r²SCAN+rVV10 gives CuTe$_2$I (P2$_1$/c) an electron band mass of 1.16 m₀.

r²SCAN+rVV10 gives PNO$_4$ (P2$_1$/c) a calculated energy gap of 2.63 eV.

r²SCAN+rVV10 predicts that NaTlAl2Te4 (I422) has a static relative permittivity of 19.5.

r²SCAN+D4 gives BiAuO$_3$ (P$\bar{1}$) a density ρ of 9.98 g/cm³.

r²SCAN predicts that Zr$_3$Re$_3$Si$_2$P (P$\bar{6}$2m) has a cell volume per atom of 15.8 Å3/atom.

GGA-PBEsol gives Sc$_2$MoC$_2$N (P$\bar{3}$m1) a logarithmic average phonon frequency ω$_{log}$ of 19.9 meV, a London penetration depth λ$_L$ in the clean limit of 77 nm, a coherence length ξ of the defect-free superconductor of 14 nm, a spread of SC gap Δ(k) over the FS of 41 % and an electron–phonon coupling constant times mean square phonon energy of 1428 meV².

r²SCAN gives ScMg3Pt4 (Im-3m) a net magnetization of 0.00 μB/atom.

r²SCAN+rVV10 gives Zn4Sb2S7 (Imm2) an E$_{form}$ of -0.65 eV atom⁻¹.

derived from HSE06 and from r²SCAN's bands fitted to HSE06's (with spin-orbit coupling) gives Li$_6$BeO$_4$ (Pban) (temperature: 300, bands: hse06, carriers: holes, doping: 19) a calculated band gap including spin-orbit coupling of 7.20 eV.

an independent-particle absorption spectrum (r²SCAN+rVV10, shifted to HSE06's gap) gives SrCuSeF (P4/nmm) a Δn(589 nm) of 0.193, an index of refraction at 589 nm of 2.44 and a calculated energy of the absorption threshold above the fundamental gap of 0.05 eV.

HSE predicts that PdSnS (Pca2$_1$) has a calculated direct gap E$_g$^dir of 0.62 eV.

Experiment gives ZnSe (F-43m) a hole mass of 0.6 m_e (zincblende) and an electron mass of 0.16 m_e (zone-centre band edge, estimated for 0 K). a calculation of effective masses (r²SCAN on HSE06's structure, without spin-orbit coupling) gives zinc-blende ZnSe (F-43m) a mean hole effective mass m$_h$* of 0.67 m₀, a conduction-band density of states effective mass of 0.13 m₀, an electron effective mass in the lightest direction of 0.13 m₀, a heaviest principal electron mass of 0.13 m₀, a splitting between the lowest and next conduction bands at the conduction band minimum of 4.54 eV and a valence-band DOS effective mass of 2.01 m₀.

r²SCAN predicts that Li$_4$PdH$_4$ (P4/mmm) has a calculated energy gap of 0.00 eV.

r²SCAN gives half-Heusler TiPtSn (F-43m) a density ρ of 10.14 g/cm³, an energy above the convex hull of competing phases of -259 meV per atom and a cohesion energy of 5.48 eV atom⁻¹.

r²SCAN predicts that ThN6 (P63/m) has an E$_{form}$ of -0.18 eV atom⁻¹.

r²SCAN+D4 gives CuAuH$_2$S$_2$ (P2/c) a density ρ of 5.70 g/cm³.